Sc5OsPd4 in P4/mmm was studied in r2SCAN meta-GGA, where its density ρ equals 7.955 g/cc, its avg. NN distance r$_{NN}$ equals 2.814 Å, its unit-cell parameter a equals 3.263 Å, its c-axis length equals 16.49 Å and its average distance from the Os site to its 8 nearest neighbors equals 2.770 Å.
intermetallic MnFe$_{4}$Co$_{2}$Pd in I4/mmm, no. 139 was studied in rVV10, where its lowest optical phonon frequency at Γ (imaginary shown as negative) equals 82.26 cm-1.
TiRh$_{4}$Zn$_{2}$Ge (titanium rhodium zinc germanide) in P4/mmm, no. 123 ((001) biaxial strain, ε = -1%) was studied in WC, where its near-Fermi-level density of states (DOS, window half-width ≈ 0.2 eV) equals 0.279 states/eV per atom.
Ga$_{3}$InAsP$_{3}$ in Amm2, no. 38 was studied in MN15, where its theoretical band-gap energy equals 2.99 eV.
Ta7W in Cmmm (+2% uniaxial strain along [100]) was studied in EAM (force field), where its mean atomic volume equals 17.8 Å³/atom.
Within DFT (PBEsol), Cu2Pd2In3Sn in Pmm2 is found to have an E$_{form}$ of -0.22 eV per atom.
Within DFT-LDA, Zr$_{4}$Ni$_{7}$Ge$_{6}$ (zirconium nickel germanide) in Im$\bar{3}$m, no. 229 is found to have a near-Fermi-level density of states (DOS, window half-width ≈ 0.4 eV) of 0.766 states/eV per atom.
intermetallic W$_{5}$Rh in P4/mmm, no. 123 (in the Cr$_{5}$Rh lattice) was studied in SevenNet-0 (machine-learned potential), where its modulus of rigidity (Hill average) equals 88.50 GPa, its modulus of elasticity (Hill average) equals 255.5 GPa, its elastic tensor component C$_{11}$ equals 748.4 GPa, its elastic tensor component C$_{12}$ equals 712.0 GPa, its elastic tensor component C$_{13}$ equals 724.9 GPa and its elastic tensor component C$_{33}$ equals 1168 GPa.
Within DFT (PBEsol), MgAuF$_{5}$ (magnesium gold fluoride) in P$\bar{1}$, no. 2 is found to have a lowest optical phonon frequency at Γ (imaginary shown as negative) of 110.8 cm-1, an average ε$_{∞}$ of 2.616 and a zero-frequency electronic refractive index (directional average) of 1.617.
LiBSe$_{2}$ in I$\bar{4}$2d, no. 122 was studied in HSE06 hybrid DFT, where its mean atomic volume equals 17.6 Å³/atom.
TiNiSi$_{3}$ (titanium nickel silicide) in Cmmm, no. 65 was studied in PET-OMat-S (machine-learned potential) (remark: without LO-TO splitting), where its highest optical phonon frequency at Γ equals 532 cm-1.
Within r2SCAN meta-GGA, Pd$_{2}$Co$_{2}$SbAs in P4mm, no. 99 is found to have an E$_{form}$ of -0.20 eV per atom.